According to scalar-relativistic CCSD(T), an isolated pair of neutral P and Ti atoms (lowest electronic state found, head-on collision, by centre-of-mass energy) (remark: not checked against measurements) has a minimum interatomic separation R_min in a collision at 10 eV of 1.417 Å, a minimum interatomic separation R_min in a collision at 30 eV of 1.185 Å, a minimum interatomic separation R_min in a collision at 100 eV of 0.928 Å, a minimum interatomic separation R_min in a collision at 300 eV of 0.689 Å, a minimum interatomic separation R_min in a collision at 1000 eV of 0.4471 Å and a minimum interatomic separation R_min in a collision at 3000 eV of 0.292 Å.
According to ωB97M-V//ωB97X-D3(BJ), gaseous InBr3(thf) (name: tribromo(tetrahydrofuran)indium) has a cation energy change on optimisation from the neutral molecule's geometry of -0.94 eV and an anion relaxation energy (E_relaxed − E_neutral geometry) of -1.27 eV.
At the scalar-relativistic CCSD(T) level, an isolated Zn⁰–Rh⁰ atom pair (zero of energy at infinitely separated atoms, lowest electronic state obtained) (remark: not checked against measurements) shows an interatomic potential at 1.3 Å of 34.98 eV, an interatomic potential at 1.4 Å of 21.84 eV, an interatomic potential at 1.5 Å of 13.48 eV, an interatomic potential at 1.6 Å of 8.128 eV, an interatomic potential at 1.8 Å of 2.150 eV and an interatomic potential at 2 Å of -0.177 eV.
At the r²SCAN+rVV10 level, m-HfO2 (P21/c) (+1% biaxial strain relative to the polar phase's (101) plane, lowest-energy orientation for this phase) (remark: not checked against measurements; the monoclinic phase is strongly distorted) shows an average high-frequency dielectric constant ε∞ of 4.50.
At the harmonic transition-state theory on rev-vdW-DF2 level, the reaction N2H4* → 2 NH2* on Mo(110) precovered with 1.1 PhEt per nm² (1.75 nm² cell, PhEt: ethylbenzene) (remark: this method missed its lab check on clean surfaces' barriers) shows a log10 of the forward rate constant in s⁻¹ at 200 °C of 11.0, a log10 of the forward rate constant in s⁻¹ at 300 °C of 11.4, a log10 of the forward rate constant in s⁻¹ at 400 °C of 11.8 and a log10 of the reverse rate constant in s⁻¹ at 300 °C, per site at unit coverages of -13.5.
According to transition-state theory on optB88-vdW//r²SCAN+rVV10, tricarbonyl(2,3-dimethylbutadiene)ruthenium adsorbed on a full inhibitor layer of butylphosphonic acid (bound by BuPO3H2 + OH* → PC4H10O3* + H2O; 3.4 per nm²), less one molecule per cell, on amorphous SiO2 with 4.1 OH per 100 Å² of surface (1.45 nm² supercell) (remark: not checked against measurements; one patch of a glass that a learned potential made; the slab has a lower form; with estimated vibrations) has a kB T² d ln k_des/dT for molecular desorption at 250 °C of 1.05 eV, a 150 °C rate constant for desorption as the intact molecule, as log10(k/s⁻¹) of 6.0, a 250 °C rate constant for desorption as the intact molecule, as log10(k/s⁻¹) of 8.4 and a 350 °C rate constant for desorption as the intact molecule, as log10(k/s⁻¹) of 10.0.
According to r2SCAN, a solute Mg atom at the [001] symmetric tilt CSL boundary Σ17(410) in fcc Cu (on a Cu site at a distance of 1.5 Å from the grain boundary plane, 1 solute atom per 0.79 nm² of boundary) (remark: this method missed its lab check) has an E_seg vs. substitutional solute in bulk Cu (E_seg < 0: segregation favored) of -0.12 eV.
At the PBEsol (partly with r²SCAN force constants) + T-matrix and Boltzmann transport level, As_O in α-alumina (defects of charge -1, no scattering by free electrons or holes, mean over crystal directions) (remark: the same calculation in r2SCAN missed its lab check on dopants that give free carriers; the defect's scattering is probably a little low) shows a lattice thermal conductivity (LTC) with 1 × 10^17 defects/cm^3 at T = 300 K of 36.4 W/m-K, a phonon thermal conductivity at 300 K and a defect density of 1 × 10¹⁸ cm⁻³ of 36.2 W/m-K, a κph (T = 300 K, n_def = 1 × 10¹⁹ cm⁻³) of 33.9 W/m-K, a lattice thermal conductivity κL (300 K, 1e20 defects/cm³) of 23.7 W/m-K and a κph (T = 300 K, n_def = 1 × 10²¹ cm⁻³) of 10.7 W/m-K.
According to HISS, O_i defect in amorphous Ga-Zn oxide, cation ratio Ga:Zn = 5:1 (at a site where it rests at charge 0 as a peroxide ion, with O bonded to Ga at 1.82 Å, and O bonded to Zn at 1.92 Å, Ga at 1.92 Å, Fermi level at the conduction band minimum, against ½O2) (remark: a learned potential made the glass; not checked against measurements, and a related check on crystals missed; one site in one model) has a formation energy at charge 0 of 1.31 eV and a formation energy at charge -2 of -2.88 eV.
According to rev-vdW-DF2, the CHNC* fragmentation step giving CH* + CN* on a CoSi(100) slab with an Co/Si mixed termination (remark: not checked against measurements) has a ΔE_rxn (species adsorbed separately) of -0.10 eV.
At the harmonic transition-state theory on rev-vdW-DF2 level, the dissociation of adsorbed Mo(OH) into adsorbed Mo and adsorbed OH on the Si-terminated (112) surface of tetragonal MoSi2 (remark: this method missed its lab check on barriers; the saddle is mainly another motion than the bond's breaking) shows a log10 of the forward rate constant in s⁻¹ at 200 °C of -1.1, a log10 of the forward rate constant in s⁻¹ at 300 °C of 1.2, a log10 of the forward rate constant in s⁻¹ at 400 °C of 2.9 and a log10 of the reverse rate constant in s⁻¹ at 300 °C, per site at unit coverages of 3.5.
According to r²SCAN+rVV10, Ca-alloyed SrTiO3 perovskite with 4 Ca on the Sr sublattice per 8 formula units (one quasi-random cell, (001) film clamped to the lattice of SrMoO3, space group Pm) (remark: not checked against measurements; for one orientation of the dopants) has a normalized projection of the VBM onto O atoms of 0.98, a Ti weight at the conduction band minimum (CBM) of 0.90 and an O weight at the conduction band minimum (CBM) of 0.07.
According to r2SCAN, a nearest-neighbor C_Si–O_i pair in diamond cubic silicon (Fd-3m, cubic) (charge 0, Cs symmetry, atom: the defect's C, with 4 Si as neighbours) has an Einstein wavenumber ν̃_E in the stiffest direction with the remaining atoms held fixed of 635 cm^-1, a single-atom vibrational frequency along the axis of intermediate stiffness with all other atoms frozen of 573 cm^-1 and a single-atom vibrational frequency in the softest direction with all other atoms frozen of 530 cm^-1.
At the PBEsol level, CuAuSn (I4/mmm) (r2SCAN structure) shows a resistivity–mean free path product for transport along a, constant-λ approximation of 9.41 ×10⁻¹⁶ Ω m², a product of bulk resistivity and electron mean free path for current along c, with constant mean free path of 15.5 ×10⁻¹⁶ Ω m² and a ratio λ/⟨σ⟩ of mean free path to direction-averaged conductivity (constant λ) of 10.8 ×10⁻¹⁶ Ω m².
According to PBE0-D3(BJ), the gas-phase reaction ZnH → Zn + H has a bond-breaking enthalpy at 298 K of 93.3 kJ/mol and an entropy of reaction at 298 K and 1 bar of 72 J/(mol K).
At the PBEsol level, Pt (platinum) (Fm-3m, cubic) (under (001)[110] shear, all other stress components relaxed) (remark: sensitive to the electronic smearing; past the first instability in r2SCAN) shows a true shear stress at a shear strain of 7% of 4.34 GPa, a true shear stress at a shear strain of 10.5% of 5.45 GPa, a true shear stress at a shear strain of 14% of 6.01 GPa, a true shear stress at a shear strain of 15.8% of 6.14 GPa, a true shear stress at a shear strain of 17.5% of 6.12 GPa and a true shear stress at a shear strain of 19.2% of 5.98 GPa.